Calculated properties

| Compound | Symmetry | System | Method | Remark | Result |
|---|---|---|---|---|---|
| Σ21 (4-21)[11-2] symmetric tilt grain boundary in rock-salt ZrN | - | - | r²SCAN + Landauer transport | this method missed its lab check on pure metals' clean boundaries; may not be converged | specific resistance 1.73 fΩ m²; electron reflection coefficient R (mean) 66.0 %; specific Landauer conductance (per unit area) 0.3807 ×10¹⁵ S/m² |
| carbon | Fd-3m | boron–hydrogen defect pair (B<sub>C</sub>–H<sub>i</sub>), net spin 0 μB at charge 0 and 1 μB at charge -1 | DFT-r2SCAN | the pair isn't bound at some charges; one vibration describes it poorly; such values missed their lab check | Huang–Rhys factor in charge state 0, starting from the geometry of charge state -1 8.7; effective vibrational quantum ħΩ at charge 0 along the generalized coordinate Q between charge states 0 and -1 165 meV; effective vibrational quantum ħΩ at charge -1 along the generalized coordinate Q between charge states 0 and -1 142 meV |
| I2* → 2 I* on nickel/silicon-terminated NiSi(111) precovered with 13.0 oxygen atoms per square nanometre | - | 1.16 nm² cell | rev-vdW-DF2 | this method missed its lab check on clean surfaces' barriers; the layer has a lower arrangement that the search missed; the surface itself rearranges; counts from the reactant's rearranged layer; the top may be too high, as its layer is in a higher form than the reactant's; may include a further rebuilding of the surface; any barrier to entering the layer is left out; only an estimate, as no saddle converged | apparent activation barrier, referenced to the gas-phase reactant -0.56 eV |
| tantalum monocarbide | Fm-3m | substrate-free layer, 2.97 nm thick, parallel to the (111) plane, 23 atomic layers, both faces Ta-terminated, 300 K, current along [1-21] | PBEsol on rescaled r²SCAN geometries | not checked against measurements | width-normalized ballistic conductance at ΔE<sub>F</sub> = -0.2 eV 23.0 G₀/nm; width-normalized ballistic conductance at ΔE<sub>F</sub> = -0.1 eV 22.8 G₀/nm; width-normalized ballistic conductance at ΔE<sub>F</sub> = +0.1 eV 20.4 G₀/nm; width-normalized ballistic conductance at ΔE<sub>F</sub> = +0.2 eV 23.6 G₀/nm |
| a single Mg adatom on bare anatase TiO2(101) | - | - | r²SCAN+rVV10 | the adatom is metastable, as it's lower once it enters or rearranges the surface; it lies within the top layers, so is no ordinary adatom | minimum adatom–O distance in the ground-state adsorption geometry 1.90 angstrom; Δz from the clean surface's topmost atom, at the most stable binding site 0.27 angstrom; net Bader charge at the lowest-energy adsorption site 1.75 e; magnitude of the adatom's Hirshfeld magnetic moment (spin only) at the lowest-energy site 0.00 Bohr magnetons |
| Si(001)–Si<sub>3</sub>N<sub>4</sub> interface | - | Si atom (bonded to 4 N at 1.72 to 1.78 Å; 2.7 Å from the defect's centre; 3.8 Å into the amorphous Si3N4 from the interface) at an N vacancy (charge +1; 1.6 Å into the amorphous Si3N4 from the interface) in a stack | r²SCAN ΔSCF on HSE06 geometries | atoms' shifts narrowly missed their lab check; one small model of the interface; the frozen core made Si's shifts 12% too large in test molecules | change in the same atom's Si 2p binding energy on introducing the defect 0.53 eV |
| m-zirconium dioxide | - | manganese atom occupying a zirconium lattice site (MnZr), charge 0, spin 3/2, about C1 symmetry, nucleus: Zr with 7 O at 2.04 to 2.26 Å, 3.12 Å from the atom with the most spin | r²SCAN on HSE06 geometries | hardly checked against measurements for such a metal; the isotropic part is numerically unsure by about 3 MHz; the isotropic part lacks core polarization; in a test radical the isotropic part was over 25% off the all-electron value | a<sub>iso</sub>(⁹¹Zr) -5.41 MHz |
| Si<sub>0.75</sub>Ge<sub>0.25</sub>(001)-2×1 (clean) | - | band of the symmetric As-H stretch of AsH2 bonded to Si (one mode per cell) at the reacting site after the step AsH3(g) → AsH2* + H* (at the two atoms of one dimer (bare Si and bare Si)), 2.4 nm² cell | DFT-PBEsol | not checked against measurements; the product may have lower forms; rough, from few k-points | total in-plane IR intensity per cell (both components added) 51 km/mol |
| periodic (001) heterostructure of alternating SrTiO<sub>3</sub> and SrZrO<sub>3</sub> perovskite layers | - | 1 and 3 cation planes in turn, stress-free | DFT (LDA) | not checked against measurements | energy of formation from the perovskites, 0.25 SrTiO<sub>3</sub> + 0.75 SrZrO<sub>3</sub> 59.0 meV per formula unit |
| the aqueous cleavage of the Si-O bond of Si(NH2)2(OH)-OSiH3 (a cluster model of silicon oxynitride) by HF with H3PO4 | - | 3 further explicit waters, etchant at 1 mol/L, its parts already together, associative path | ωB97M-V/C-PCM//B3LYP-D4 | this method missed its lab check; no saddle was found, so a constrained structure stands in for it | ΔG‡(TS1) vs. separated reactants (Si–F formation, 25 °C) 9.5 kJ/mol |
| fifth transition state in the aqueous cleavage of the Ge-O bond of GeF3-OSi(OH)3 (a cluster model of a silicate of Ge) by OH⁻ | - | 3 further explicit waters, etchant at 1 mol/L, associative path; at this point: H transfer | B3LYP-D4/C-PCM | - | Ge–O(leaving group) distance 1.974 angstrom; magnitude of the imaginary vibrational frequency 332 cm⁻¹ |
| amorphous phase of In-Ga-Zn-O with 2:1:2 cation stoichiometry | - | O atom (bonded to 2 In, 1 Ga and 1 Zn; to 1 In, 1 Ga and 1 Zn without the defect; 2.66 Å from the defect) at an O vacancy holding one H (charge -1; as H on metal; the missing O was bonded to 2 In and 1 Ga; nearest metals Ga at 1.6 Å, In at 1.6 Å, In at 2.8 Å, Ga at 3.2 Å and Zn at 3.5 Å) | LAK on r²SCAN geometries | such values missed their lab check; a learned potential made the glass; it may ionize in a larger cell; metals trap two of the electrons, and in HSE06 such forms are almost never as stable as charge +1 | ¹⁷O quadrupolar coupling constant C_Q 1.09 MHz |
| the reaction SiHCl2* → SiCl2* + H* on Mo/Si-terminated tetragonal MoSi2(110) | - | - | harmonic transition-state theory on rev-vdW-DF2 | this method missed its lab check on barriers | log10 of the backward rate constant in site⁻¹ s⁻¹ at 300 °C and unit coverages 10.4 |
| HfSiO4 | I41/amd | Ni on Hf's site, charge -1, spin 3/2, about Cs symmetry, nucleus: O with 1 Si at 1.62 Å, 1 Ni at 1.99 Å and 1 Hf at 2.20 Å, 1.99 Å from the atom with the most spin | DD-PBE0 on HSE06 geometries | - | isotropic ¹⁷O hyperfine constant A<sub>iso</sub> -26.1 MHz; anisotropic ¹⁷O hyperfine coupling constant b (A∥ = a + 2b) -5.07 MHz; oxygen-17 quadrupole coupling constant (QCC) 3.90 MHz; atomic spin population (Voronoi partitioning) 0.075 electrons |
| amorphous phase of In-Ga-Zn-O with 3:1:2 cation stoichiometry | - | Zn atom (bonded to 4 O; 3.16 Å from the defect) at interstitial H (charge -1; as a hydroxyl; nearest metals Ga at 2.4 Å, Ga at 2.5 Å, In at 2.6 Å, In at 2.7 Å and Zn at 3.2 Å) | LAK on r²SCAN geometries | such values missed their lab check; a learned potential made the glass; it may ionize in a larger cell; metals trap two of the electrons, and in HSE06 such forms are almost never as stable as charge +1 | ⁶⁷Zn C_Q -16.3 MHz |
| 4H-silicon carbide | - | boron–scandium defect pair (BC–ScSi), 4H polytype, charge -1, spin 1/2, on the hexagonal site of C and the quasi-cubic site of Si, about Cs symmetry, nucleus: Si with 3 C at 1.88 to 1.89 Å and 1 B at 1.90 Å, 1.9 Å from the atom with the most spin, mean of 2 alike | DFT-HSE06 | the isotropic part lacks core polarization | ²⁹Si a<sub>iso</sub> 29.1 MHz; silicon-29 dipolar hyperfine coupling constant (A∥ − A<sub>iso</sub>)/2 1.00 MHz |
| the reaction Hf(NH3)I2* → HfI2* + NH3* on Hf/N-terminated HfN(100) | - | - | rev-vdW-DF2 | - | breaking Hf-N bond distance at the TS 2.74 angstrom; magnitude of the imaginary frequency at the transition state in the rigid-slab approximation 146 cm⁻¹; net QTAIM charge on the adsorbate in the transition state -0.19 e; zero-point energy correction to the forward activation energy -0.04 eV |
| clean (10-10) surface of β-Si<sub>3</sub>N<sub>4</sub> | - | surface N atom (bonded to 3 Si, and to Hf of the adsorbate; level with the adsorbate-free surface's top heavy atom; one of 2 alike) beside intact adsorbed HfCl4, coverage 0.76 per nm² | r²SCAN ΔSCF on r²SCAN+rVV10 geometries | its lab check passed, but had no case like this; partly dissociated, with a bond stretched by over 18%; at best metastable, as a reacted form is lower | BE(N 1s) relative to E<sub>vac</sub> of the surface prior to adsorption (single-line experimental calibration) 404.47 eV; ΔE<sub>B</sub>(N 1s) relative to the substrate line 0.96 eV; initial-state component of the N 1s binding energy shift with respect to the substrate line 1.11 eV; final-state contribution to the N 1s core-level shift relative to the substrate peak -0.15 eV |
| pristine AlN (10-10) facet | - | C atom (in C2H5; bonded to 2 H and C, and to Al of the surface) of reacted AlEt3 (split into C4H10Al (on Al and N) and C2H5 (on Al)), coverage 1.08 per nm² | HSE06 ΔSCF on r²SCAN+rVV10 geometries | not checked against measurements; other products may be lower | carbon 1s core-electron binding energy shift (ΔCEBE) from C bonded to 2 H, C and Al in an isolated Al(C₂H₅)₃ molecule -1.16 eV |
| Si dangling bond with two Si and one O back bonds near the Si(001)/Al<sub>2</sub>O<sub>3</sub> interface | - | 0.6 Å into the Si from interface 1, the upper (001) face of Si against Al2O3, total charge 0, reaction: among the atoms of Si-H + HCl, a step that breaks Si-H and O-H and forms Si-Cl, Al-O and H-H | RPBE | one path at one site in one model; a more direct path may be much lower; the products have a lower arrangement; not checked against measurements | reverse barrier 0.58 eV |
| low-cristobalite SiO<sub>2</sub>(101) (single-silanol coverage: 4.9 nm⁻²) | - | band of the bend of OH bonded to Si (mixed with the Si-O stretch of OH bonded to Si; the lower in wavenumber of 2 such; 3 modes per cell) at the reacting site before the step O-MoOCl3* + H → O-MoOCl2* + HCl (earlier: MoOCl4 binds at O-H and loses Cl as HCl), 1.6 nm² cell | r²SCAN+rVV10 | such values missed their lab check in r2SCAN+rVV10 | intensity-weighted centroid of the harmonic frequencies 880 cm⁻¹ |
| fluorite calcium fluoride | - | sodium–hydrogen defect pair (Na<sub>Ca</sub>–H<sub>i</sub>), charge 0, atom: F with 1 H at 1.13 Å, 1 F at 2.26 Å, 3 Ca at 2.48 to 2.52 Å and 1 Na at 2.54 Å, 1.1 Å from the defect | PBEsol ΔSCF on r²SCAN geometries | such values missed their lab check, which had only other elements | binding-energy shift of the F 1s photoemission peak from its position in the defect-free material 1.82 eV |
| first activated complex formed when an aqueous OH⁻ ion breaks the germanium–oxygen bond of the GeO<sub>2</sub> model compound Ge(OH)<sub>3</sub>-OGe(OH)<sub>3</sub> | - | no further explicit waters, etchant at 1 mol/L, associative path; at this point: Ge-O forms and H transfer | ωB97M-V/SMD//B3LYP-D4 | - | Ge-O WBO (bond to leaving group) 0.71; intrinsic atomic orbital (IAO) charge on the Ge center 1.72 e; partial charge on the leaving oxygen from intrinsic atomic orbital analysis -0.97 e; Ge-O Wiberg bond order (forming bond) 0.33 |
| thermal ALD of Co on Co(0001) from Co(N,N′-dimethylacetamidinate)2, then NH<sub>3</sub> | - | doses: 10 Pa for 2 s then 100 Pa for 10 s, with 5 s purges, Me-amd: N,N'-dimethylacetamidinate | a mean-field microkinetic model on r²SCAN+rVV10//rev-vdW-DF2 (worse than guessing on published processes) | this model missed its lab check; the model has no sink for the precursor's carbon, so any that stays limits growth; the precursor may be bound too weakly, as this method favours another spin; saturation is unsure, as dense layers rebuild the surface; self-limited growth, with solid C favoured | net number of Co atoms deposited per unit area per cycle at 300 °C 0.52 atoms/nm² |